Computed values

With r2SCAN, we obtain for MoNb3O6 [R3, rhombohedral] a lattice constant a of 4.882 Å, a lattice constant c of 16.43 Å, a density of 6.911 g/cm³, a mean distance to the nearest neighbour of 2.091 Å, a shortest distance from O to its first shell of neighbours of 2.086 Å and a longest distance from O to its first shell of neighbours of 2.164 Å.
With PBE+D4, we obtain for Al4AsBa2P3 [P21, monoclinic] (-1.5% uniaxial strain along [100], other dimensions held) a hole mass (harmonic mean over directions) of 0.722 m_e, an energy relative to the unstrained cell of 1.630 meV/atom and a uniaxial stress, positive in tension of -1.464 GPa.